Simulation summary

formula & space group & functional & hole conductivity effective mass (directional harmonic mean) [m_e] \\
\hline
Zn$_{2}$HgBe$_{3}$Te$_{6}$ & Cm & PBEsol & 0.441 \\